We ran HSE06 on Y6PSe3S2 in C2/m (remark: doubtful: it includes the strain energy of another functional's geometry) and found that its formation energy is -2.10 eV per atom.
When WRuGe2 in Fm-3m is calculated with r²SCAN, the formation energy is 0.27 eV per atom.
We ran HSE06 on Zr3TiMo2N6 in C2/m (remark: doubtful: it includes the strain energy of another functional's geometry) and found that its formation energy is -1.07 eV per atom.
When AsP in P21/m is calculated with rVV10, the formation energy is 0.06 eV per atom.
When TiMnRhCo in F-43m is calculated with BEEF-vdW (remark: doubtful: it includes the strain energy of another functional's geometry), the formation energy is -0.40 eV per atom.
We ran vdW-DF3-opt1 on Ti6C5 in C2/m (remark: doubtful: it includes the strain energy of another functional's geometry) and found that its formation energy is -0.97 eV per atom.
When VCu2 in I4/mmm is calculated with MS-PBEl (remark: doubtful: it includes the strain energy of another functional's geometry), the formation energy is 0.07 eV per atom.
We ran r²SCAN on ordered Mg0.2Hg0.8Se in I-4m2 and found that its formation energy is -0.48 eV per atom.
When ordered Sc0.875In0.125N in P4/mmm is calculated with r2SCAN+SOC, the formation energy is -1.90 eV per atom.
We ran r2SCAN+rVV10 on Co3Ni2Si10 in I4/mmm and found that its formation energy is -0.44 eV per atom.
When Ca2Pb in Pnma is calculated with PBEsol, the formation energy is -0.60 eV per atom. Experimentally, it has a formation enthalpy of -51.5 kcal/mol (298 K).
We ran optB88-vdW on a sheet of TaWMoSe6 in Cm (1 layer) (remark: doubtful: it includes the strain energy of another functional's geometry) and found that its formation energy is -0.53 eV per atom.